DFT results

| compound | space group | case | functional | calculated VBM–CBM gap [eV] |
|---|---|---|---|---|
| PtSeS | P-3m1 | randomly mixed alloy | DFT-HSE06 | 0.67 |
| SrIn$_{1.25}$Y$_{0.75}$O$_{4}$ | Pnma | randomly mixed alloy | DFT-HSE06 | 4.16 |